First-principles data

low-density a-InGaZnO4 (ρ = 4.75 g/cm³), Ga atom (bonded to 4 O at 1.82 to 1.88 Å) (the higher in coupling of 2 such), no defects, quench #4 by r2SCAN with semicore states (remark: such values missed their lab check; a learned potential made the glass; the sign means little, as η is near 1) => NQCC C_Q for Ga-71 17.5 MHz